DFT results

compound	symmetry	functional	superconducting critical temperature T_c from the isotropic Eliashberg equations [K]	observed
Ru₂CaP₂	I4/mmm	isotropic Eliashberg theory in r²SCAN	0.0	-
Cd₂LuLa	Fm-3m	isotropic Eliashberg theory in PBEsol	2.0	-
L12 Cu3Au	Pm-3m	isotropic Eliashberg theory in PBEsol	0.0	-
GaTc₃Th₂	Cmcm	isotropic Eliashberg theory in PBEsol	6.2	-
Ba2AuTl	Fm-3m	isotropic Eliashberg theory in PBEsol	0.8	-
ZrTaC2	R-3m	isotropic Eliashberg theory in PBEsol	2.5	-
AlB2-type titanium diboride	-	isotropic Eliashberg theory in PBEsol	0.0	-
PdZr₂	I4/mcm	isotropic Eliashberg theory in PBEsol	5.6	-
rutile-type iridium(IV) oxide	-	isotropic Eliashberg theory in PBEsol	0.0	-
Nb₃H	I-4m2	isotropic Eliashberg theory in PBEsol	3.4	-
ruthenia	P4₂/mnm	isotropic Eliashberg theory in PBEsol	21.8	-
CuLaGeH	P-3m1	isotropic Eliashberg theory in PBEsol	0.4	-
titanium monoaluminide	Cmcm	isotropic Eliashberg theory in PBEsol	2.4	-
CaF2-type cobalt disilicide	-	isotropic Eliashberg theory in PBEsol	0.3	superconducting temperature 1.22 K
RhRuAs₂	P2₁/m	isotropic Eliashberg theory in r²SCAN	0.8	-
MoH2	Fm-3m	isotropic Eliashberg theory in PBEsol	9.6	-